Formula  Symmetry  System  Method  Remark  Result
dicesium uranium hexabromide  Fm$\bar{3}$m, No. 225  (111) surface plane, 19.1 Å film  DFT-r2SCAN  doubtful: it includes the strain energy of another functional's geometry  surface energy σ -0.13 J m-2
Pb$_8$Sc$_3$Zr$_5$  Cm, No. 8  -  DFT-HSE06  doubtful: it includes the strain energy of another functional's geometry  formation enthalpy -0.27 eV per atom
Al$_2$FeZr$_6$  P$\bar{6}$2m, No. 189  neutral Fe-on-Zr antisite (FeZr) (13-fold site), 27-atom cell, from the pure elements  DFT-r2SCAN  doubtful: it includes the strain energy of another functional's geometry  formation energy 1.14 eV
InPt$_9$Sn$_2$  P4/mmm, No. 123  neutral Pt vacancy (VPt) (site 3 of 4), 24-atom cell, from the pure elements  DFT-HSE06  doubtful: it includes the strain energy of another functional's geometry  formation energy 1.45 eV
Br$_6$MnV$_2$  C2/m, No. 12  two-dimensional crystal, 2 layers  optB86b-vdW  not the ground state  net magnetic moment μ 1.22 μ_B/atom
Nb$_8$Rh  I4/mmm, No. 139  neutral Nb vacancy (VNb) (next to 13 Nb and 1 Rh), 27-atom cell, Rh-rich  DFT-HSE06  doubtful: it includes the strain energy of another functional's geometry  formation energy 3.08 eV
In$_5$PdZr  P4/mmm, No. 123  Ni replacing Pd (NiPd), 25% Ni  optB88-vdW  -  electronic density of states near the Fermi level (within about 0.4 eV) 0.506 states/eV per atom
NbNiSi  P4/nmm, No. 129  (100) surface plane, 3.5 Å film  DFT-r2SCAN  -  mean NN distance 2.348 Å; extent of the slab's atomic coordinates along the surface normal 2.138 Å; shortest interatomic distance 2.232 Å